Simulation summary

the aqueous cleavage of the Si-O bond of Si(OH)3-OH by water (helped by NH4⁺), 3 further explicit waters, etchant at 1 mol/L, associative path / LC-ωPBE-D3(BJ)/SMD//B3LYP-D4 (remark: this method missed its lab check) / Gibbs energy of activation at 25 °C taken as the largest increase from the reactants or any preceding minimum 89.4 kJ mol⁻¹ / log10 of the per-bond transition state theory rate in s⁻¹ at 25 °C in 1 M etchant -2.9
aqueous-phase reaction of H2O with Si(SiH₃)F₂-SiH₃ (Si cluster model) that breaks the Si-Si bond, microsolvated with 1 extra H2O, in neat H2O, adduct-free direct route / DLPNO-CCSD(T)/CBS//B3LYP-D4 plus ωB97M-V/SMD solvation (remark: this method missed its lab check) / Gibbs energy of activation at 25 °C taken as the largest increase from the reactants or any preceding minimum 121.4 kJ mol⁻¹ / log10 of the Eyring rate constant per bond (s⁻¹) in pure water at 25 °C -8.5
splitting of the silicon model compound Si(SiH₃)F₂-SiH₃ at the Si-Si bond by the OH⁻ anion in water, with 2 extra explicit water molecules and 1 M etchant, via an associative route other than the lowest route identified / LC-ωPBE-D3(BJ)/SMD//B3LYP-D4 (remark: this method missed its lab check; rough, as a constrained structure stands in for a saddle) / Gibbs energy of activation at 25 °C taken as the largest increase from the reactants or any preceding minimum 56.9 kJ mol⁻¹
aqueous H₂O₂ oxidation of Si–H in Si(SiH₃)₂F-H with NH₃ present, a cluster model of Si, 3 additional explicit water molecules, 1 M preassociated etchant, stepwise oxidation / r2SCAN-D4/SMD//B3LYP-D4 (remark: this method missed its lab check) / Gibbs energy of activation at 25 °C taken as the largest increase from the reactants or any preceding minimum 33.2 kJ mol⁻¹ / log10(k_Eyring/s⁻¹) per bond at 25 °C with 1 mol/L pre-associated etchant 7.0
attack of H₃PO₄ in water that splits the In–O bond of the anionic indium silicate model cluster [In(OH)₃–OSi(OH)₃]⁻, 3 additional explicit waters, etchant concentration 1 mol L⁻¹, via initial coordination of the entering ligand to the metal, not the lowest route located / ωB97M-V/C-PCM//B3LYP-D4 (remark: this method missed its lab check; a structure keeps a stray imaginary mode; the metal has fewer neighbors than in many solids, so may react far more easily than its film; the metal may hold too few waters; ωB97M-V's barriers on metals are below measured ones; forms with a further bridge, which can be much lower, were left out) / Gibbs energy of activation at 25 °C taken as the largest increase from the reactants or any preceding minimum 46.1 kJ mol⁻¹
aqueous cleavage of the Si-O bond of Si-OH at a bridgehead of the cage Si(OSiH2O)3SiH (a cluster model of SiO2) by water (helped by H3PO4), with 3 extra explicit water molecules and 1 M etchant, via an associative route / PBE0-D3(BJ)/SMD//B3LYP-D4 (remark: this method missed its lab check) / Gibbs energy of activation at 25 °C taken as the largest increase from the reactants or any preceding minimum 73.0 kJ mol⁻¹ / log10 of the per-bond transition state theory rate in s⁻¹ at 25 °C in 1 M etchant 0.0
the aqueous cleavage of the Ga-Sb bond of GaCl2(H2O)-SbH2 (a cluster model of GaSb) by HCl, 3 further explicit waters, etchant at 1 mol/L, its parts already together, a second alternative to the lowest path found, a path on which the metal first binds the new group / LC-ωPBE-D3(BJ)/SMD//B3LYP-D4 (remark: this method missed its lab check; the vibrations don't confirm a saddle; the metal has fewer neighbors than in many solids, so may react far more easily than its film; the metal may hold too few waters; ωB97M-V's barriers on metals are below measured ones) / Gibbs energy of activation at 25 °C taken as the largest increase from the reactants or any preceding minimum 59.4 kJ mol⁻¹
aqueous Sc(OH)F(H₂O)-OSc(OH)₂(H₂O) + HF + H₃O⁺ reaction (Sc–O cleavage, Sc₂O₃ cluster model), via initial addition of the incoming ligand to the metal, 1 M etchant as a preformed complex, 3 added explicit waters / r2SCAN-D4/SMD//B3LYP-D4 (remark: this method missed its lab check; another path, with a much lower barrier, may be taken instead; the metal has fewer neighbors than in many solids, so may react far more easily than its film; the metal may hold too few waters; ωB97M-V's barriers on metals are below measured ones; forms with a further bridge, which can be much lower, were left out) / Gibbs energy of activation at 25 °C taken as the largest increase from the reactants or any preceding minimum 40.5 kJ mol⁻¹ / log10(k_Eyring/s⁻¹) per bond at 25 °C with 1 mol/L pre-associated etchant 5.7
oxidation of the Si-Si linkage in Si(OH)₃-SiH₂F (a molecular model of silicon) in aqueous media with H₂O₂ as the oxidant, with 3 extra water molecules treated explicitly, 1 mol L⁻¹ etchant, oxidation via a multistep mechanism / r2SCAN-D4/SMD//B3LYP-D4 (remark: this method missed its lab check) / Gibbs energy of activation at 25 °C taken as the largest increase from the reactants or any preceding minimum 29.7 kJ mol⁻¹ / log10 of the per-bond transition state theory rate in s⁻¹ at 25 °C in 1 M etchant 7.6
aqueous oxidation of the SiH₂-Si back bond at an edge site of an H-capped Si10 cluster modelling silicon (100), by H₂O₂ with F⁻, 3 additional explicit water molecules, 1 M preassociated etchant, stepwise oxidation / ωB97M-V/SMD//B3LYP-D4 (remark: this method missed its lab check) / Gibbs energy of activation at 25 °C taken as the largest increase from the reactants or any preceding minimum 97.9 kJ mol⁻¹ / log10(k_Eyring/s⁻¹) per bond at 25 °C with 1 mol/L pre-associated etchant -4.4
Si-O bond breaking by H2O, with assistance from H₃PO₄, in the water-solvated Si(OH)₃-OSi(OH)₂F cluster model of SiO₂, with 3 extra explicit water molecules and 1 M etchant, via an associative route / ωB97M-V/SMD//B3LYP-D4 (remark: this method missed its lab check) / Gibbs energy of activation at 25 °C taken as the largest increase from the reactants or any preceding minimum 66.9 kJ mol⁻¹ / log10 of the per-bond transition state theory rate in s⁻¹ at 25 °C in 1 M etchant 1.1 / Eyring log(k2/M⁻¹ s⁻¹) per bond at 25 °C and infinite dilution 1.1
the aqueous cleavage of the Si-O bond of Si(CH3)2(OH)-OSi(OH)3 (a cluster model of a low-k organosilicate) by two HF, 3 further explicit waters, etchant at 1 mol/L, its parts already together, associative path / ωB97M-V/C-PCM//B3LYP-D4 (remark: this method missed its lab check) / Gibbs energy of activation at 25 °C taken as the largest increase from the reactants or any preceding minimum 69.7 kJ mol⁻¹ / log10(k_Eyring/s⁻¹) per bond at 25 °C with 1 mol/L pre-associated etchant 0.6
aqueous-phase Ge-O bond scission by HF in the SiGe oxide model cluster Ge(OH)₃-OSiH₃, with 2 extra explicit water molecules and 1 M etchant, via an associative route / ωB97M-V/SMD//B3LYP-D4 (remark: this method missed its lab check) / Gibbs energy of activation at 25 °C taken as the largest increase from the reactants or any preceding minimum 36.0 kJ mol⁻¹ / log10 of the per-bond transition state theory rate in s⁻¹ at 25 °C in 1 M etchant 6.5 / Eyring log(k2/M⁻¹ s⁻¹) per bond at 25 °C and infinite dilution 6.5
solution-phase oxidation by HO₂⁻ of the Ge–Si linkage in GeF₃–SiH₃ (a cluster mimicking SiGe, with water as solvent), microsolvated by 3 additional H2O, etchant at 1 M, multistep oxidative route, not the lowest identified / r2SCAN-D4/SMD//B3LYP-D4 (remark: this method missed its lab check; rough, as a constrained structure stands in for a saddle; ωB97M-V's barriers for Ge and SiGe are far above those from measured etch rates) / Gibbs energy of activation at 25 °C taken as the largest increase from the reactants or any preceding minimum 131.4 kJ mol⁻¹
NH₂O⁻ attack on the germanium model cluster GeH₂(GeH₃)-H in water with cleavage of the Ge–H bond, with 3 extra explicit water molecules and 1 M etchant, via an associative route other than the lowest route identified / r2SCAN-D4/SMD//B3LYP-D4 (remark: this method missed its lab check; ωB97M-V's barriers for Ge and SiGe are far above those from measured etch rates) / Gibbs energy of activation at 25 °C taken as the largest increase from the reactants or any preceding minimum 111.6 kJ mol⁻¹
the aqueous cleavage of the Si-O bond of Si(CH3)2-O in the ring Si(CH3)2O(SiH2O)3 (a cluster model of a low-k organosilicate) by water, 3 further explicit waters, in pure water, an alternative to the lowest path found, associative path / LC-ωPBE-D3(BJ)/SMD//B3LYP-D4 (remark: this method missed its lab check) / Gibbs energy of activation at 25 °C taken as the largest increase from the reactants or any preceding minimum 138.6 kJ mol⁻¹